DFT results

[MACE-MPA-0 (machine-learned potential)] Nb2KRbO6 [R3m, rhombohedral]: formation energy = -2.56 eV atom⁻¹
[PET-OMat-S (machine-learned potential)] LaRbKSbSe4 [P2/m, monoclinic]: formation energy = -1.24 eV atom⁻¹
[SOGGA11] Al2Au2SSe3 [C2, monoclinic] (remark: doubtful: it relaxed to a cell whose proportions differ from the given one's by over 8%): formation energy = -0.54 eV atom⁻¹
[WC] Cd2CaCs2Se4 [C2/m, monoclinic]: formation energy = -1.30 eV atom⁻¹
[DFT (LDA)] AlAgSiTe2Se2 [C2, monoclinic]: formation energy = -0.33 eV atom⁻¹
[DFT-PBEsol] Cu3Sc4 [R-3m, rhombohedral]: formation energy = -0.13 eV atom⁻¹
[rev-vdW-DF2] AuCs3Cl2 [I4/mmm, tetragonal]: formation energy = -1.52 eV atom⁻¹
[DFT-r2SCAN] YZnNiPb2 [I-4m2]: formation energy = -0.10 eV atom⁻¹
[PET-OMAD-S (machine-learned potential)] GaAl2As3 [C2221]: formation energy = -0.39 eV atom⁻¹
[DFT-HSE06] Cd4PbS4Se [R3m]: formation energy = -0.68 eV atom⁻¹
[DFT-PBEsol] Zn2Sn4S3Se3 [P3m1, trigonal]: formation energy = -0.38 eV atom⁻¹
[DFT-PBEsol] SnPtZr [F-43m, cubic]: formation energy = -1.06 eV atom⁻¹